DFT results

When a Hf atom (in Br2Hf; bonded to 2 Br, and to 3 O of the surface) of the adsorbed product of the step O-H* + O-HfBr3* → (O)2HfBr2* + HBr (earlier: HfBr4 binds at O-H and loses Br as HBr) on OH-terminated m-HfO2(-111) (terminal OH: 2.3 nm⁻², bridging OH: 2.3 nm⁻²) (adsorbate coverage of 0.76 per nm²) is calculated with HSE06 ΔSCF on r2SCAN+rVV10 geometries (remark: not checked against measurements; the product may have lower forms; less sure for a transition metal in a compound), the XPS chemical shift of Hf 4f7/2 vs. Hf bonded to 4 Br in HfBr4(g) is -2.65 eV.